Computed values

InCuPd2 (P3m1), substitutional Li impurity at the Pd site (next to 3 In and 9 Pd), 12.5% Li doping by r2SCAN+SOC → density of states within about 0.4 eV of the Fermi level 0.454 states/eV per atom
AlZr3N (Cmcm), substitutional Ta impurity at the Zr site (14-fold site), on 1 of 18 sublattice sites by optB88-vdW → density of states within about 0.4 eV of the Fermi level 0.626 states/eV per atom